compound; space group; theory; remark; highest Γ-point phonon frequency [cm⁻¹]
IrCsS2; P-3m1, no. 164; DFT (PBEsol); without LO-TO splitting; 340